Calculations on wurtsalt ZnZrN2 (space group P3m1) (at 10 GPa) with r²SCAN yield a mean atomic volume of 11.7 A^3/atom. Calculations on GaCo₄Lu (space group #216) with LDA yield a theoretical band-gap energy of 0.00 eV. With r²SCAN, we obtain for AlNaSe₂ (space group #15) ((001) in-plane biaxial strain of +0.8%) (remark: without LO-TO splitting) a maximum zone-center phonon frequency (no LO-TO splitting) of 424 cm-1. With PET-MAD-S 1.6 (machine-learned potential), we obtain for NbScSrBaO₆ (space group #8) ((001) in-plane biaxial strain of -0.5%) a mean atomic volume of 13.5 A^3/atom. Calculations on In₄Se₅S (space group #8) (-1.2% [010] uniaxial strain) with LDA yield a strain energy Es of 0.930 meV/atom and a uniaxial stress (+ tensile, − compressive) of -1.060 GPa. Calculations on AlCuTi₂ (space group #47) with BEEF-vdW yield a lowest zone-center optical phonon frequency (negative if imaginary) of 153.9 cm-1. With HSE06, we obtain for Zn₂Pb₂S₃Se (space group #166) a mean atomic volume of 21.7 A^3/atom. With LDA, we obtain for AgAsSe (space group #164) (keeping the CuAsSe lattice) a density of states within about 0.2 eV of the Fermi energy of 0.350 states/eV per atom. Calculations on Zn₂Cd₂Be₃Se₇ (space group #160) with HSE06 yield a theoretical direct gap Eg,dir of 2.190 eV. With r²SCAN, we obtain for Pd₃Sc₂Ca (space group #123) a formation energy of -0.87 eV/atom. Calculations on LuY₂Mg₃ (space group #123) with HSE06 (remark: without LO-TO splitting) yield a maximum zone-center phonon frequency (no LO-TO splitting) of 227 cm-1. With r²SCAN, we obtain for La2O2Se (space group I4/mmm) (-0.5% biaxial strain in the (001) plane) (remark: without LO-TO splitting) a maximum zone-center phonon frequency (no LO-TO splitting) of 454 cm-1.